Calculated properties

When ScGaHfO5 [Cmc2_1] is calculated with r2SCAN, the density is 6.10 g/cm³, the energy above competing phases is 79 meV/atom and the cohesive energy is 6.63 eV/atom.
When Ba3WInP4 [P-1] is calculated with r2SCAN, the density is 5.08 g/cm³, the energy above competing phases is 20 meV/atom and the cohesive energy is 4.31 eV/atom.
When NiFeNbO4F2 [Pm] is calculated with r2SCAN+U, the density is 5.09 g/cm³ and the energy above competing phases is 34 meV/atom.
We ran r2SCAN on MnFeRu4Sn2 [P4/mmm] and found that its density is 10.50 g/cm³, its energy above competing phases is 14 meV/atom, its cohesive energy is 5.10 eV/atom and its states at Fermi level is 0.45 per eV per atom.
When Mn4PdPt3 [I4/mmm] is calculated with r2SCAN, the density is 12.89 g/cm³, the energy above competing phases is -2 meV/atom, the cohesive energy is 4.97 eV/atom and the states at Fermi level is 0.08 per eV per atom.
When chalcopyrite-type NaPN2 is calculated with r2SCAN, the density is 3.17 g/cm³, the energy above competing phases is -210 meV/atom and the cohesive energy is 4.31 eV/atom.
When Zr3MnRuAlO [F-43m] is calculated with r2SCAN, the density is 7.09 g/cm³, the energy above competing phases is 23 meV/atom, the cohesive energy is 5.92 eV/atom and the states at Fermi level is 0.56 per eV per atom.
When Nb7Ge [P2_1/m] is calculated with r2SCAN, the density is 8.45 g/cm³, the energy above competing phases is 8 meV/atom, the cohesive energy is 6.30 eV/atom and the states at Fermi level is 0.93 per eV per atom.
We ran r2SCAN+rVV10 on Ta2O5 [I41/amd] (no spin) and found that its density is 7.63 g/cm³ and its cohesive energy is 7.53 eV/atom. In experiments on Ta2O5 (rhombic), the cohesive energy is 7.1745 eV per atom (0 K). In experiments on Ta2O5 (α, tetragonal), the density is 8.37 g/cm³.
When CoRuWTe6 [C2/m] is calculated with r2SCAN+rVV10, the density is 8.16 g/cm³, the energy above competing phases is 99 meV/atom, the cohesive energy is 4.04 eV/atom and the states at Fermi level is 0.35 per eV per atom.
When CaSmNiFeO6 [Pc] is calculated with r2SCAN+U, the density is 6.13 g/cm³ and the energy above competing phases is -2 meV/atom.
When W3Sn2 [P4/mmm] is calculated with r2SCAN, the density is 13.41 g/cm³, the energy above competing phases is 340 meV/atom, the cohesive energy is 5.74 eV/atom and the states at Fermi level is 0.91 per eV per atom.
We ran r2SCAN+rVV10 on MnCH3PO3·H2O [Pnma] and found that its density is 2.35 g/cm³, its energy above competing phases is 40 meV/atom and its cohesive energy is 4.44 eV/atom.
When Sc2MgGeP4 [Pm] is calculated with r2SCAN+rVV10, the density is 3.23 g/cm³, the energy above competing phases is 59 meV/atom, the cohesive energy is 4.56 eV/atom and the states at Fermi level is 0.05 per eV per atom.
When Sr12Co4MnGa6RhAs6O18 [C222] is calculated with PBEsol, the density is 6.11 g/cm³, the energy above competing phases is 14 meV/atom and the states at Fermi level is 0.17 per eV per atom.
When CrSn3P4 [C2/m] is calculated with r2SCAN+rVV10, the density is 5.00 g/cm³, the energy above competing phases is 176 meV/atom, the cohesive energy is 3.57 eV/atom and the states at Fermi level is 0.40 per eV per atom.
When CuZrSbO5 [P1] is calculated with r2SCAN+rVV10, the density is 6.08 g/cm³, the energy above competing phases is 206 meV/atom, the cohesive energy is 5.41 eV/atom and the states at Fermi level is 0.23 per eV per atom.
When GeO2 (germanium dioxide) [I4/m] is calculated with r2SCAN, the density is 5.10 g/cm³, the energy above competing phases is 67 meV/atom and the cohesive energy is 4.94 eV/atom. Measurements on GeO2 (phase not stated) find a cohesive energy of 340.9 kcal/mol (atomization energy per formula unit). Measurements on GeO2 (rutile, P42/mnm) find a density of 6.28 g/cm³ (298 K).
We ran r2SCAN+rVV10 on Mg2O(CN2) [C2/m] and found that its density is 2.86 g/cm³, its energy above competing phases is 30 meV/atom and its cohesive energy is 5.47 eV/atom.
We ran r2SCAN on MoNi2Cu [P4/mmm] and found that its density is 9.65 g/cm³, its energy above competing phases is 63 meV/atom, its cohesive energy is 4.68 eV/atom and its states at Fermi level is 0.62 per eV per atom.
We ran r2SCAN on Ba3Ru2P4 [Immm] and found that its density is 5.42 g/cm³, its energy above competing phases is 121 meV/atom, its cohesive energy is 4.61 eV/atom and its states at Fermi level is 0.43 per eV per atom.
When TaNb7Mn16Sn8 [F-43m] is calculated with r2SCAN, the density is 8.19 g/cm³, the energy above competing phases is 36 meV/atom, the cohesive energy is 4.17 eV/atom and the states at Fermi level is 0.42 per eV per atom.
When Zn2ScAlS5 [R3m] is calculated with optB86b-vdW, the density is 3.34 g/cm³ and the energy above competing phases is 95 meV/atom.
We ran r2SCAN on NaSrAs [P4/nmm] and found that its density is 3.75 g/cm³, its energy above competing phases is 26 meV/atom and its cohesive energy is 2.96 eV/atom.